First-principles data

UFe₄Al₈ in I4/mmm by DFT-r2SCAN -> reflectance (450 nm) 50 %, reflectance (550 nm) 53 %, reflectance (633 nm) 57 %, reflectance (650 nm) 57 %
NbPdAs₂ in Pnma by DFT-r2SCAN -> reflectance (450 nm) 47 %, reflectance (550 nm) 48 %, reflectance (633 nm) 50 %, reflectance (650 nm) 51 %
YZnAl₂ in Cmcm by DFT-r2SCAN -> reflectance (450 nm) 57 %, reflectance (550 nm) 52 %, reflectance (633 nm) 55 %, reflectance (650 nm) 55 %
SrLa₂Pt in R3̄m by DFT-r2SCAN -> reflectance (450 nm) 46 %, reflectance (550 nm) 56 %, reflectance (633 nm) 59 %, reflectance (650 nm) 60 %
YPd₂ in P6/mmm by DFT-r2SCAN -> reflectance (450 nm) 55 %, reflectance (550 nm) 55 %, reflectance (633 nm) 53 %, reflectance (650 nm) 52 %
Y₂Ti₂Ge₂C in I4/mmm by DFT-r2SCAN -> reflectance (450 nm) 48 %, reflectance (550 nm) 51 %, reflectance (633 nm) 48 %, reflectance (650 nm) 48 %
SrPtAl₁₁ in C2/m by DFT-r2SCAN -> reflectance (450 nm) 76 %, reflectance (550 nm) 77 %, reflectance (633 nm) 77 %, reflectance (650 nm) 77 %
Li4PdCd in Cmcm by DFT-r2SCAN -> reflectance (450 nm) 58 %, reflectance (550 nm) 75 %, reflectance (633 nm) 80 %, reflectance (650 nm) 81 %
NbAs₂ (niobium diarsenide) in C2/m by DFT-r2SCAN -> reflectance (450 nm) 50 %, reflectance (550 nm) 49 %, reflectance (633 nm) 49 %, reflectance (650 nm) 48 %
Sc₈GaS₄ in I4/m by DFT-r2SCAN -> reflectance (450 nm) 42 %, reflectance (550 nm) 43 %, reflectance (633 nm) 47 %, reflectance (650 nm) 47 %
ScFe₄Sn in F4̄3m by DFT-r2SCAN -> reflectance (450 nm) 51 %, reflectance (550 nm) 54 %, reflectance (633 nm) 61 %, reflectance (650 nm) 59 %
Au₂SnAs in R3̄m by DFT-r2SCAN -> reflectance (450 nm) 79 %, reflectance (550 nm) 79 %, reflectance (633 nm) 80 %, reflectance (650 nm) 81 %